Simulation summary

- CH3CHC/Al3Ta(110) (Al-terminated): rev-vdW-DF2 (remark: this method missed its lab check) E_form using CH4 gas and H2 gas as references 2.96 eV
- (N2)_i in amorphous In–Ga–Zn–O (In:Ga:Zn = 1:2:1), void-adjacent site, q = 0 geometry: N2 molecule, no metal bond on one N, d(N–In) = 2.50 Å for the other, EF = E_CBM, referenced to gas-phase N2: HSE06 (remark: a learned potential made the glass; not checked against measurements; without dispersion; one site in one model) formation energy at charge 0 0.79 eV
- F interstitial in amorphous In-Ga-O (In:Ga = 1:1), fluoride site at q = -1, F–Ga bond lengths 1.96 and 1.96 Å, Fermi level at the CBM, referenced to ½F2: r2SCAN (remark: a learned potential made the glass; not checked against measurements; one site in one model) formation energy at charge -1 -2.76 eV
- PO adsorbed on Al-terminated Al3Ti(110): optB88-vdW//rev-vdW-DF2 (remark: the same calculation in rev-vdW-DF2 missed its lab check) formation energy w.r.t. H2O(g) + PH3(g) + H2(g) -1.27 eV
- O at an interstitial site in amorphous InGaZnO4 formed by cooling at 270 K/ps, at a site where it rests at charge 0 as a peroxide ion, with O bonded to Zn at 2.00 Å, In at 2.09 Å, and O bonded to In at 2.12 Å, Zn at 2.27 Å, Zn at 2.32 Å, Fermi level at the conduction band minimum, against ½O2: HISS (remark: a learned potential made the glass; not checked against measurements, and a related check on crystals missed; one site in one model; includes a lasting rearrangement of the glass) formation energy at charge -2 -2.18 eV
- CHC(C)OH on Rh(211): r²SCAN+rVV10//rev-vdW-DF2 (remark: the same calculation in rev-vdW-DF2 missed its lab check; the slab's lower magnetic state isn't used) formation energy w.r.t. CH4(g) + H2O(g) + H2(g) 2.96 eV
- CHCCHCHCO on Mo(110): r²SCAN+rVV10//rev-vdW-DF2 (remark: the same calculation in rev-vdW-DF2 missed its lab check) formation energy w.r.t. CH4(g) + H2O(g) + H2(g) 3.47 eV
- Ru(CH3C(O)CHC(CH2)O)(acac) adsorbed on Ru(10-15), acac: acetylacetonate: optB88-vdW//rev-vdW-DF2 (remark: the same calculation in rev-vdW-DF2 missed its lab check) energy of formation from Ru(s), CH4(g), H2O(g) and H2(g) 6.55 eV
- Ti(C2H5)I3 on Al-terminated γ-TiAl(110): RPBE//rev-vdW-DF2 (remark: the same calculation in rev-vdW-DF2 missed its lab check) energy of formation from Ti(s), CH4(g), HI(g) and H2(g) -2.59 eV
- Ni/Si-terminated NiSi(111) with adsorbed CH2CNCH2: rev-vdW-DF2 (remark: this method missed its lab check; the surface itself rearranges) formation energy w.r.t. CH4(g) + NH3(g) + H2(g) 3.00 eV
- O vacancy near where SiO2 meets the (11-20) face of 4H-SiC, 2.2 Å into the amorphous SiO2 from interface 2, at a site bonded to 2 Si, Fermi level at the VBM of 4H-SiC, against O2 molecules: HSE06 (remark: one site in one model; not converged with the cell's size; not checked against measurements) formation energy of the defect with charge q = +2 6.41 eV
- CF3CO on Ir(111): optB88-vdW//rev-vdW-DF2 (remark: the same calculation in rev-vdW-DF2 missed its lab check) formation energy with H2O(g), CH4(g), HF(g) and H2(g) as reference species 3.49 eV
- Mo(NH)Cl2 on Mo/N-terminated β-Mo2N(001): RPBE//rev-vdW-DF2 (remark: the same calculation in rev-vdW-DF2 missed its lab check) energy of formation from Mo(s), HCl(g), NH3(g) and H2(g) -1.96 eV
- Ru(tmm) adsorbed on Ru/Si-terminated CsCl-type RuSi(110), tmm: trimethylenemethane: rev-vdW-DF2 (remark: this method missed its lab check) formation energy with Ru(s), CH4(g) and H2(g) as reference states 4.47 eV
- CH3N(CH)NH2 adsorbed on W(110): r²SCAN+rVV10//rev-vdW-DF2 (remark: the same calculation in rev-vdW-DF2 missed its lab check) formation energy w.r.t. CH4(g) + NH3(g) + H2(g) 1.51 eV
- Al(CH2CHCH2)(N(CH3)2) adsorbed at the Al/Ir-terminated (110) face of IrAl: rev-vdW-DF2 (remark: this method missed its lab check) energy of formation from Al(s), CH4(g), NH3(g) and H2(g) 1.94 eV
- F interstitial in amorphous In-Zn-O (In:Zn = 1:1), site of a three-coordinate fluoride anion at charge -1, F bound to two In atoms at 2.10 and 2.45 Å and one Zn at 2.44 Å, Fermi energy at the conduction band edge, with respect to ½F2: DD-PBE0 (remark: a learned potential made the glass; not checked against measurements; one site in one model) formation energy at charge -1 -3.38 eV
- Ta(NH3)F3* on the N-terminated ε-TaN(10-11) surface: r²SCAN+rVV10//rev-vdW-DF2 (remark: the same calculation in rev-vdW-DF2 missed its lab check) energy of formation from Ta(s), HF(g), NH3(g) and H2(g) -7.24 eV
- SiH3SiH2SiH2 adsorbed on RhSi(011) (MnP type, b < a < c setting) with Si termination: r²SCAN+rVV10//rev-vdW-DF2 (remark: the same calculation in rev-vdW-DF2 missed its lab check) E_form using SiH4 gas and H2 gas as references -2.03 eV
- Cp adsorbed on Si/Ti-terminated C54-TiSi2(131) (axes a < b < c): optB88-vdW//rev-vdW-DF2 (remark: the same calculation in rev-vdW-DF2 missed its lab check) E_form using CH4 gas and H2 gas as references 3.80 eV
- one N atom replacing one O atom in amorphous In-Zn oxide (In:Zn atomic ratio 5:1), O site, d(O–Zn) = 1.86, 1.98 Å and d(O–In) = 2.04 Å in the pristine structure, EF = E_CBM, chemical potentials from ½N2 and ½O2: r2SCAN (remark: a learned potential made the glass; not checked against measurements, and a related check on crystals missed; one site in one model; in a larger cell the conduction band may take its electrons) formation energy at charge -1 4.89 eV
- CH3CH(CH2)OH adsorbed on Ni(111): RPBE//rev-vdW-DF2 (remark: the same calculation in rev-vdW-DF2 missed its lab check) formation energy w.r.t. CH4(g) + H2O(g) + H2(g) 3.52 eV
- CH2CH2OH on Cu(111): rev-vdW-DF2 (remark: this method missed its lab check) formation energy w.r.t. CH4(g) + H2O(g) + H2(g) 2.17 eV
- V_O near the a-HfO2/a-In3GaZn2O8 interface, z = 1.1 Å into a-HfO2 (z = 0 at interface 1), bonding neighbors: 2 Hf, 1 Zn, EF = 0 at the a-In3GaZn2O8 VBM, O2 molecules as chemical potential reference: HSE06 (remark: one site in one model; a lower structure may be missing; not checked against measurements) formation energy of the defect with charge q = +2 -1.23 eV
- Al(N(CH3)2)I/Al3Sc(111) (Al/Sc termination): r²SCAN+rVV10//rev-vdW-DF2 (remark: the same calculation in rev-vdW-DF2 missed its lab check) formation energy relative to Al(s), CH4(g), NH3(g), HI(g) and H2(g) -0.76 eV
- Mo(OH) adsorbed on Si-terminated hexagonal MoSi2(10-11): RPBE//rev-vdW-DF2 (remark: the same calculation in rev-vdW-DF2 missed its lab check) formation energy with Mo(s), H2O(g) and H2(g) as reference states -0.36 eV
- iPr-amd adsorbed on Ni-terminated δ-Ni2Si(100) (axes b < a < c), iPr-amd: N,N'-diisopropylacetamidinate: optB88-vdW//rev-vdW-DF2 (remark: the same calculation in rev-vdW-DF2 missed its lab check) formation energy w.r.t. CH4(g) + NH3(g) + H2(g) 4.75 eV
- CHCHC/Mo3Si(110) (Si-terminated): optB88-vdW//rev-vdW-DF2 (remark: the same calculation in rev-vdW-DF2 missed its lab check) E_form using CH4 gas and H2 gas as references 3.19 eV
- an interstitial O2 molecule in amorphous Ga-Zn oxide (Ga:Zn = 2:1), at a site beside a void where it rests at charge 0 as a triplet O2 molecule, with O bonded to Zn at 2.34 Å, Zn at 2.48 Å, and O bonded to Zn at 2.37 Å, Fermi level at the conduction band minimum, against O2 gas: HISS (remark: a learned potential made the glass; not checked against measurements, and a related check on crystals missed; without dispersion; one site in one model; includes a lasting rearrangement of the glass) formation energy at charge 0 1.25 eV, formation energy at charge -1 -0.87 eV, formation energy at charge -2 -2.03 eV
- one F atom replacing one O atom in amorphous In-Zn oxide (In:Zn atomic ratio 1:5), O site with d(O–Zn) = 1.94 Å and d(O–In) = 2.09, 2.25 Å in the defect-free cell, εF at CBM, μ = ½E(F2) and ½E(O2): r2SCAN (remark: a learned potential made the glass; not checked against measurements; one site in one model; may include the glass's own relaxation) formation energy at charge +1 -1.67 eV
- CN* on Al-terminated θ-CuAl2(001): RPBE//rev-vdW-DF2 (remark: the same calculation in rev-vdW-DF2 missed its lab check; the surface itself rearranges) formation energy w.r.t. CH4(g) + NH3(g) + H2(g) 2.54 eV
- interstitial O in amorphous In-Ga oxide (In:Ga = 2:1), at a site where it rests at charge 0 as a peroxide ion, with O bonded to In at 2.12 Å, In at 2.19 Å, and O bonded to In at 2.22 Å, In at 2.25 Å, In at 2.35 Å, Fermi level at the conduction band minimum, against ½O2: r2SCAN (remark: a learned potential made the glass; not checked against measurements, and a related check on crystals missed; one site in one model) formation energy at charge 0 0.71 eV, formation energy at charge -2 -0.56 eV